1. Zn$_{2}$Hg$_{3}$STe$_{4}$ (Cm): DFT (r2SCAN) (remark: doubtful: the gap is so narrow that the bands may be inverted) harmonic average of the effective mass of holes over crystal directions 0.070 m_0
2. AuCuTlRbI$_{4}$ (C2), uniaxially strained by +0.5% along [100]: hybrid DFT (HSE06) calculated lowest direct band-gap energy E$_{dir}$ 3.750 eV, strain energy E$_{s}$ 0.049 meV/atom, uniaxial tensile stress (negative in compression) 0.051 GPa
3. Te2O2I7Br (P1): r2SCAN+rVV10 lowest Γ-point phonon frequency excluding acoustic modes (imaginary reported as negative) 14.54 cm^-1
4. Co4PtAl5 (P4/mmm), +3.38% shear strain between [110] and [001]: DFT (r2SCAN) lowest Γ-point phonon frequency excluding acoustic modes (imaginary reported as negative) 55.85 cm^-1